At the r²SCAN level, CuSc₃Si₂ in Pnma shows a ρλ figure of merit along the worst transport axis of 36.0 ×10⁻¹⁶ Ω m². According to r²SCAN, Cu₆YLa₅ in Immm has a ρλ figure of merit along the worst transport axis of 15.7 ×10⁻¹⁶ Ω m².